Computed values

| compound | space group | case | method | remark | result |
|---|---|---|---|---|---|
| PICl6 | P-421m | at 4 GPa | DD-RSH-CAM | - | calculated band gap 4.74 eV |
| CrTi₂SiC₄ | P3m1 | - | PBEsol+SOC | - | largest on-site spin moment 1.868 μB; largest single-atom μ_orb (magnitude) 0.020 μB |
| YCuPb intermetallic | P6₃/mmc | - | DFT (PBEsol) | - | average DOS within approximately ±0.2 eV of the Fermi level 0.356 states/eV per atom |
| CaAgPb₂ intermetallic | P4/nmm | - | vdW-DF-cx | - | volume per atom 25.8 A^3/atom |
| Hf₃TiSe₅Te₃ | P3m1 | uniaxial strain ∥ [11̄00]: +1.6% | r2SCAN+D3(BJ) | - | average DOS within approximately ±0.4 eV of the Fermi level 0.256 states/eV per atom; energy relative to the unstrained structure 2.045 meV atom⁻¹; longitudinal stress in uniaxial tension (+) or compression (−) 1.531 GPa |
| lead zinc selenide PbZn₄Se₅ | I4̄m2 | - | optB88-vdW | - | hole eff. mass (directional harmonic avg.) 0.784 mₑ |
| SrCu₃Al₂ intermetallic | P6/mmm | - | DFT (PBEsol) | without LO-TO splitting | highest phonon wavenumber at q = 0 (without LO–TO splitting) 316 cm⁻¹ |
| sodium uranium oxide NaUO₄ | R3̄m | (0001) in-plane biaxial strain of +3.6% | DFT (PBEsol) | - | average DOS within approximately ±0.2 eV of the Fermi level 0.457 states/eV per atom; ⟨σ∥⟩ (tension positive) 9.084 GPa |